formula	space group	functional	result
gallium hafnium sulfide (GaHfS)	P4/nmm	r²SCAN	Drude plasma energy ħΩ_p 4.88 eV; RMS Fermi velocity 6.31 ×10⁵ m/s; interconnect figure of merit ρλ 17.2 ×10⁻¹⁶ Ω m²; plasma frequency along the direction where it is lowest 1.41 eV; maximum Drude plasma frequency 5.89 eV; resistivity–mean free path product along the best axis 12.2 ×10⁻¹⁶ Ω m²
lead bismuth oxide (PbBi$_6$O$_{12}$)	R$\bar{3}$	r²SCAN	density of states at the Fermi level with spin-orbit coupling 0.51 per eV per atom
PdCuAu	I4mm	r²SCAN	Drude plasma energy ħΩ_p 6.74 eV; RMS Fermi velocity 9.45 ×10⁵ m/s; interconnect figure of merit ρλ 10.4 ×10⁻¹⁶ Ω m²; plasma frequency along the direction where it is lowest 6.68 eV; maximum Drude plasma frequency 6.86 eV; resistivity–mean free path product along the best axis 10.1 ×10⁻¹⁶ Ω m²
intermetallic Mg$_2$ZnAl	Amm2	r²SCAN	principal component of the electric field gradient at the zinc site 4.61 ×10²¹ V/m²; (V$_{xx}$ − V$_{yy}$)/V$_{zz}$ at the Zn site 0.41; Zn quadrupolar coupling constant C$_Q$ (absolute value) 13.6 MHz; highest Zn NQR frequency 3.95 MHz; principal component of the electric field gradient at the aluminum site 2.06 ×10²¹ V/m²; (V$_{xx}$ − V$_{yy}$)/V$_{zz}$ at the Al site 0.30